Simulation summary

Compound, Symmetry, System, Method, Remark, Result
Ba2Sr6Au, Fm-3m, "(111) facet, 14.1 Å film", r2SCAN, -, calculated VBM–CBM gap 0.0 eV
CaAuZn2, -, "(010) film, about 10 Å thick (on the ordered crystal's own axes), with Li for the outermost Ca", PBEsol, -, work function Φ 3.7 eV
Cd3ZnSe3Te, Cm, -, Stillinger-Weber (force field), -, isotropic shear modulus μ (Hill approximation) 28.48 GPa; modulus of elasticity (Hill average) 72.84 GPa; Poisson's ratio (Hill) 0.279; v_L (polycrystal) 4.028 km s⁻¹; polycrystalline shear wave velocity 2.231 km s⁻¹; Debye temperature from elastic wave velocities 244.2 K
Mn2GeI6, P-31m, -, SCAN+rVV10, not the ground state, largest atomic spin magnetic moment 4.468 Bohr magnetons